| compound | symmetry | system | method | remark | shortest In-P distance (among the unstrained crystal's neighbours, at the highest stress) [Å] | longest In-P distance (among the unstrained crystal's neighbours, at the highest stress) [Å] |
|---|---|---|---|---|---|---|
| indium phosphide InP | F-43m, No. 216 | pulled along [111] under a steady isostatic pressure of 4 GPa, otherwise free to deform, stress and strain zeroed after pressurization | DFT-r2SCAN | past the first instability in r2SCAN | 2.55 | 2.92 |